Calculated properties

According to r2SCAN, Al2O4V (P4122, #91) has an average volume per atom of 9.5 Å³/atom.